Computed values

Formula	Space group	Case	Functional	(100) surface energy for the lowest-energy termination under the most Ir-rich conditions [J/m^2]	Work function Φ of the lowest-energy (100) surface termination under the most Ir-rich conditions [eV]
Ir2BeAl	Fm-3m	face: (1 0 0), rich: Ir	r²SCAN	2.07	4.14